DFT results

Formula & Case & Functional & Average Si–O bond length over 2 bonds to the defect Si [Å] \\
\hline
bixbyite Y2O3 & Hf_Y-Si_Y complex, C1-symmetric defect with net charge -2 & RPBE at r²SCAN's lattice & 1.801 \\